zinc-blende gallium phosphide (F-43m, #216), H interstitial neighboring Zn incorporated on the Ga sublattice, 0 charge state, C_3v configuration by PBEsol at r2SCAN's lattice → defect bond length d_H-P from a single-k-point calculation in the 64-site supercell 1.429 angstrom